First-principles data

We ran CCSD(T)//ωB97X-D3(BJ) on the gas-phase dissociation BF3(py) → BF2(py) + F (py: pyridine) (remark: not checked against measurements) and found that its bond dissociation energy at 0 K is 5.84 eV.

We ran r²SCAN+rVV10 on a 180° domain wall of (010) orientation in Zr0.875Ce0.125O2 in its polar orthorhombic Pca2_1 structure (with the tetragonal pattern kept and the polar layers in register, one random arrangement of 216 sites) and found that its mean bond length of Zr (inside a domain) is 2.166 Å, its mean bond length of Ce (inside a domain) is 2.287 Å, its mean bond length of Zr (at the wall) is 2.216 Å and its mean bond length of Ce (at the wall) is 2.343 Å.

When heavily B-doped diamond (Fd-3m, doping concentration 5.5 × 10²¹ cm⁻³, 3.12% of C lattice sites) (periodic array of neutral dopants, at the undoped r2SCAN lattice, no spin-orbit coupling) is calculated with DFT-r2SCAN (remark: not checked against measurements), the Fermi level below the valence band edge (undoped host with as many holes in rigid bands) is 0.826 eV and the density of states at the Fermi level (undoped host with as many holes in rigid bands) is 1.1e+22 per eV per cm³.

When gaseous InH3(OH2) (name: aquatrihydridoindium) is calculated with G0W0@ωB97X-D3(BJ)//ωB97X-D3(BJ) (remark: not checked against measurements), the binding energy of occupied level 2 (counted from the highest, with levels of like energy grouped) is 13.1 eV, the binding energy of occupied level 3 (counted from the highest, with levels of like energy grouped) is 14.8 eV, the binding energy of occupied level 4 (counted from the highest, with levels of like energy grouped) is 16.7 eV, the binding energy of occupied level 5 (counted from the highest, with levels of like energy grouped) is 20.4 eV, the binding energy of occupied level 6 (counted from the highest, with levels of like energy grouped) is 23.9 eV and the binding energy of occupied level 7 (counted from the highest, with levels of like energy grouped) is 34.0 eV.

When Se_F in rutile magnesium fluoride (with the pure elements as reservoirs) is calculated with DFT-HSE06 (remark: an unsure finite-size correction; not checked against measurements), the formation energy with Fermi level at valence band top (charge +5) is -3.20 eV.

When near-interface V_N, SiO2 on the polar faces of GaN (5.9 Å into the GaN from interface 2, the N face, (000-1), of GaN against SiO2, at a site bonded to 4 Ga) is calculated with DFT-HSE06 (remark: one site in one model; not converged with the cell's size; this method missed its lab check), the effective correlation energy U (charge +2) is -0.10 eV.

We ran r²SCAN+rVV10 on the etch step *Zr + *OH + HCl(g) + H2O(g) → *Zr-Cl + H2O(g) + H2O(g) (HCl turning OH into H2O, with H2O as the proton's relay) on hydroxylated monoclinic ZrO2 (-111) surface with terminal OH, bridging OH and H2O at 2.3, 2.3 and 2.3 nm⁻² (1.33 nm² cell) (remark: not checked against measurements) and found that its co-adsorption energy of both molecules before reaction (negative if bound) is -1.45 eV, its reaction energy (from the separated reactants to the separated products) is -0.42 eV, its reaction energy (from the separated reactants to the separated products, at the best site found) is -0.49 eV, its reaction energy (from the separated reactants to the adsorbed products, before desorption) is -2.06 eV and its desorption energy of both gaseous products is 1.65 eV.

When lanthanum atoms randomly occupying aluminum lattice sites in Al-La compound Al2La (space group #227) (5.9 per 100 lattice sites, or 9% of the Al sites, atoms at rest, averaged over directions) is calculated with LDA + Kubo-Greenwood on PBEsol geometries (remark: from only two cells), the residual resistivity is 127 μΩ cm and the residual resistivity per defect concentration is 22 μΩ cm per % of sites.

When the V_Hf–H complex in hafnium diboride (space group #191) (H next to 1 B) is calculated with RPBE on rescaled r²SCAN geometries (remark: not checked against measurements), the binding energy of interstitial H to the vacancy (positive if they attract, without zero-point energy) is 1.23 eV and the binding energy of interstitial H to the vacancy (positive if they attract, with zero-point energy from r2SCAN) is 1.26 eV.

We ran RPBE ΔSCF on r²SCAN+rVV10 geometries on a C atom (in C2H5Zn; bonded to 3 H and C) of the adsorbed product of the step ZnEt2 → ZnEt* + Et* on adsorbate-free Co (0001) facet (coverage 1.19 per nm²) (remark: its lab check passed, but had no case like this; the product may have lower forms; the hole is probably overscreened in this small cell; a charge-transfer final state, so the main line may lie higher) and found that its core-level C 1s binding energy (from the Fermi level, calibrated to one measured line) is 284.58 eV.

When the reaction N-H* + Ti(NMe2)4 → N-Ti(NMe2)3* + HNMe2 (first ligand exchange) on NH2/H-terminated AlN(10-10) (one NH2 per surface Al, one H per surface N) (0.93 nm² cell) is calculated with r²SCAN+rVV10 (remark: not checked against measurements; other bonds change too), the reaction energy (from the separated reactants to the separated products) is 0.50 eV, the reaction energy (from the separated reactants to the adsorbed products, before desorption) is -0.35 eV and the desorption energy of the gaseous product is 0.84 eV.

When a Si dangling bond (backed by three Si, a centre of the Pb family) near the interface of Si(001) surface covered with SiO2 (0.9 Å into the Si from interface 1, total charge 0, reaction: Si-Cl + H2O → Si-OH + HCl) is calculated with DFT-HSE06 (remark: one path at one site in one model; the climb out of an intermediate well exceeds this barrier; more than one step, with one saddle converged; the products have a lower arrangement; not checked against measurements), the reverse barrier is 0.03 eV.

When carbon substituted for silicon near the interface of SiO2 with the (11-20) face of 4H-SiC (6.8 Å into the 4H-SiC from interface 1, at a site bonded to 4 C) is calculated with HISS (remark: one site in one model; shallow levels aren't counted), the stable charge across the gap of 4H-SiC is 0.00 e.

We ran LAK on r²SCAN geometries on an O atom (bonded to 1 In and 2 Zn; 3.54 Å from the defect) at interstitial H (charge +1; as a hydroxyl; nearest metals In at 2.6 Å, In at 2.6 Å, Zn at 2.7 Å, Zn at 2.7 Å and In at 3.0 Å) in amorphous phase of In-Ga-Zn-O with 5:1:6 cation stoichiometry (remark: such values missed their lab check; a learned potential made the glass) and found that its quadrupole coupling C_Q of ¹⁷O is 3.62 MHz.

When a vacancy of O next to interstitial H in cubic Y2O3 (space group Ia-3) (charge -1, C1 symmetry, local vibrational mode: the highest of 3) is calculated with PBEsol at r²SCAN's lattice, the harmonic wavenumber is 1087 cm-1.

We ran LDA on r²SCAN+rVV10 geometries on a shorted capacitor of polar (Pca21) Hf0.5Zr0.5O2 (111) between Ru(0001) electrodes (6 cation planes thick, ordered alloy, hcp Ru strained to fit the film, abrupt single-domain model, polarization counted from cubic fluorite, with Hf in place of all the outermost cations at its top interface, at the top electrode) (remark: the same calculation in r2SCAN+rVV10 missed its lab check; includes any change in the interface's bonding) and found that its change in the electron barrier on polarization switching (pointing away from the electrode minus toward it) is -0.15 eV.

We ran LAK on r²SCAN geometries on an O atom (bonded to 4 In; to 3 In without the defect; 2.90 Å from the defect) at an O vacancy holding one H (charge -1; as H on metal; the missing O was bonded to 4 In; nearest metals In at 1.9 Å, In at 2.0 Å, In at 2.3 Å, In at 2.9 Å and Zn at 3.7 Å) in amorphous In-Zn oxide (In:Zn = 5:1) (remark: such values missed their lab check; a learned potential made the glass; it may ionize in a larger cell; metals trap two of the electrons, and in HSE06 such forms are almost never as stable as charge +1) and found that its quadrupole coupling C_Q of ¹⁷O is 3.34 MHz.

When a nearest-neighbor O_i–Zr_Hf pair in polar orthorhombic hafnium oxide (space group #29) (charge -1, spin 1/2, about C1 symmetry, nucleus: Zr with 8 O at 2.05 to 2.32 Å, part of the defect, 4.3 Å from the atom with the most spin) is calculated with DFT-HSE06 (remark: this charge is never the stable one; the electron may be partly the host's own), the quadrupole coupling eQVzz/h of ⁹¹Zr is -20.2 MHz, the field-gradient asymmetry η is 0.21, the net spin on the atom (in its Voronoi cell) is 0.020 electrons, the net s spin on the atom (in its PAW sphere) is 0.002 electrons, the net p spin on the atom (in its PAW sphere) is 0.002 electrons and the net d spin on the atom (in its PAW sphere) is 0.012 electrons.

When anatase TiO2(001) with 7.0 HCl per nm² adsorbed on the clean surface (1.28 nm² cell) is calculated with r²SCAN+rVV10 (remark: a rebuilt layer, which a real surface needn't reach; from a provisional projection; the starting surface has a lower form), the mean Cl-H ICOHP (added Cl bonded to 1 H) is -7.46 eV and the mean Cl-H bond order ICOBI (added Cl bonded to 1 H) is 0.83.

We ran DFT-r2SCAN on a free-standing [110] NW (diameter 0.48 nm) of dimolybdenum nitride (space group #141) (9 atoms per repeat, as Mo6N3, 300 K, current along the wire) (remark: not checked against measurements; partly reconstructed from the ideal cut; magnetic here, unlike the bulk, perhaps spuriously; functionals differ widely on its moments; another spin state competes) and found that its ballistic conductance (Fermi level shifted by -0.2 eV) is 1.06 G₀, its ballistic conductance (Fermi level shifted by -0.1 eV) is 0.129 G₀, its ballistic conductance (Fermi level shifted by +0.1 eV) is 0.0982 G₀ and its ballistic conductance (Fermi level shifted by +0.2 eV) is 0.465 G₀.

When the band of the C-O stretch of CO bonded to Ru (the higher in wavenumber of 2 such; one mode per cell) at the reacting site after the step O-Ru(C5H5)(CO)2* + H2O → O-Ru(OH)(CO)2* + CpH (earlier: RuCpEt(CO)2 binds at O-H and loses Et as C2H6) on α-cristobalite SiO2(101) with 4.9 single silanols per nm² (1.6 nm² cell) is calculated with r²SCAN+rVV10 (remark: such values missed their lab check in r2SCAN+rVV10; the product may have lower forms), the harmonic wavenumber is 2140 cm-1 and the harmonic wavenumber with D in place of H is 2141 cm-1.

We ran PBE0-D3(BJ)//ωB97X-D3(BJ) on the gas-phase abstraction Al(N(CH3)2)3 + CH3 → Al(CH3NCH2)(N(CH3)2)2 + CH4 (remark: the same calculation in ωB97M-V missed its lab check on activation energies) and found that its activation enthalpy at 298 K (from separated reactants, doublet path) is 17.5 kJ/mol.

When gaseous AlMe(OH2) (name: aqua(methyl)aluminium) is calculated with binary-encounter-Bethe (BEB) theory on Hartree-Fock orbitals with an ωB97M-V threshold (remark: this method missed its lab check), the peak total electron-impact ionization cross section is 9.79 Å².

We ran DFT-r2SCAN on an O atom (of a hydroxyl; neighbours Ga at 2.02 Å (which has 4 O), Zn at 2.03 Å (4 O), Zn at 2.24 Å (5 O); H at 0.970 Å; 0.97 Å from the defect) at an O vacancy holding two H (charge +2; as one H on metal and a hydroxyl; the missing O was bonded to 1 Ga and 3 Zn; nearest metals Ga at 1.7 Å, Zn at 2.3 Å, Zn at 2.8 Å, Zn at 3.0 Å and Zn at 3.4 Å) in amorphous Ga-Zn mixed oxide with a molar Ga-to-Zn ratio of 1:2 (remark: such values missed their lab check; a learned potential made the glass) and found that its quadrupole coupling C_Q of ¹⁷O is -5.87 MHz and its field-gradient asymmetry η is 0.35.

We ran r²SCAN+rVV10 on an isolated Ag adatom on H-terminated Ge(100)-(2×1) (one H per dimer atom) (remark: this method missed its lab check on barriers; a lower route may have been missed; it lies within the top layers, so is no ordinary adatom; it has partly or wholly broken a bond of the surface; may depend on the cell and k-mesh) and found that its hopping diffusion barrier in the second easiest direction is 0.734 eV.

We ran rev-vdW-DF2 on r²SCAN+rVV10 geometries on the reaction Si-N + CH3OH → Si-OCH3 + H-N of one molecule with one Si-N bond in amorphous phase of Si2N2O (at one 1.75 Å bond picked as typical, with the attacked Si bonded to 1 O and 3 N, and the leaving N to 3 Si at angles of 87° and 134° to the bond) (remark: not checked against measurements; a learned potential made the glass; other bonds change too) and found that its energy of the molecule beside the bond before it reacts (relative to the free gas and the empty glass) is -0.51 eV.

We ran DFT (LDA) on TiO2:Ga,Sb (rutile, 1 Ga_Ti + 1 Sb_Ti in 16 f.u.) (lowest arrangement found, stress-free, space group Fmm2, the ideal rutile cell's axes a ≤ b, single domain at 0 K and fixed strain) (remark: the same calculation in r2SCAN+rVV10 missed its lab check; functionals disagree over twofold along one direction; the cell is polar, so this may be a frozen ferroelectric's response; undoped rutile TiO2 comes out much too soft) and found that its lowest principal static permittivity is 167, its middle principal static permittivity is 186 and its highest principal static permittivity is 266.

We ran r²SCAN+rVV10 on an orthorhombic (Pca2_1) Hf0.5Zr0.5O2(001) ferroelectric capacitor with N-terminated MoN(0001) electrodes at zero bias (8 cation planes thick, ordered alloy, NiAs-type MoN strained to fit the film, abrupt single-domain model, polarization counted from cubic fluorite) (remark: this method missed its lab check; the electrode is strained by up to 8.1%; an electrode reconstructed; includes any change in the interface's bonding) and found that its change in the electron barrier on polarization switching (pointing away from the electrode minus toward it) is -0.68 eV and its effective screening length is -0.049 Å.

When a Zn atom (with a share of the trapped electrons; neighbours O at 1.89, 2.02 and 2.09 Å; nearest metal In at 2.63 Å; 2.06 Å from the defect) at an O vacancy with one H 2.0 Å away (charge -1; as H on metal; the missing O was bonded to 1 In and 3 Zn; the metals nearest to the vacant site are In at 1.6 Å, Zn at 1.9 Å, Zn at 2.1 Å, Zn at 2.6 Å and Zn at 3.3 Å) in amorphous In-Zn mixed oxide with a molar In-to-Zn ratio of 1:1 is calculated with DFT-r2SCAN (remark: such values missed their lab check; a learned potential made the glass; it may ionize in a larger cell; metals trap two of the electrons, and in HSE06 such forms are almost never as stable as charge +1), the quadrupole coupling C_Q of ⁶⁷Zn is -22.5 MHz and the field-gradient asymmetry η is 0.23.

We ran r²SCAN+rVV10 with HSE06 band edges on Be_Al in ordered AlSb0.5As0.5 (space group #115) (an ordered alloy) (remark: this method missed its lab check) and found that its highest stable charge is 0.00 e and its lowest stable charge is -1 e.

We ran TASK on r²SCAN geometries on Sb:MgZnO2 (Pmc2₁) at [Sb] = 6.6×10²⁰ cm⁻³, i.e. 3.12% of the Zn sites (ordered alloy, periodic array of neutral dopants, at the undoped r2SCAN lattice, site symmetry m, no spin-orbit coupling) (remark: not checked against measurements; another form is close in energy, and other methods may prefer it) and found that its dopant scattering potential for electrons (rms matrix element times cell volume, between states 0.56 Å⁻¹ apart and 0.78 eV from the band edge) is 180 eV Å³.

When a parallel bilayer of GaSe-type AlSe on SnS2 sliding from AbC AbbA to AbC BccB stacking (sites lettered from the bottom, anions in capitals, strained to a common lattice) is calculated with rev-vdW-DF2 (remark: not checked against measurements; sensitive to the choice of valence shells), the interlayer binding energy (in AbC AbbA stacking) is 16.91 meV/Å², the sliding barrier (out of AbC AbbA stacking) is 17.77 meV per unit cell, the sliding barrier per area (out of AbC AbbA stacking) is 1.486 meV/Å², the sliding barrier (out of AbC BccB stacking) is 14.66 meV per unit cell and the peak interlayer shear stress (out of AbC AbbA stacking) is 346 MPa.